RbPtPb<sub>2</sub> (Cmcm) / r2SCAN / formation energy from the elements -0.36 eV per atom
Ca<sub>2</sub>Sc<sub>4</sub>Bi<sub>3</sub>O<sub>2</sub> (I4/mmm) / r2SCAN / N(E<sub>F</sub>) including spin-orbit coupling 0.33 per eV per atom